Calculated properties

nickel polonide (NiPo) in P4/nmm by r2SCAN+rVV10 -> maximum on-site magnetic moment 0.43 μ_B, magnetisation μ_0M 0.00 T, absolute spin polarisation at the Fermi level 0.00 %, FM stabilisation energy against the most favourable competing order -8 meV per magnetic atom
intermetallic Co4Pd4Zn in I4/mmm by DFT (r2SCAN) -> G-modulus 56 GPa, Young's modulus E 153 GPa
Sr2TaP2 (strontium tantalum phosphide) in Pmc21 by DFT (r2SCAN) -> magnetization M 0.00 μB per atom
ZrNbFe2Ru2Sn2 in P-4m2 by r2SCAN+rVV10 -> formation energy from the elements -0.28 eV/atom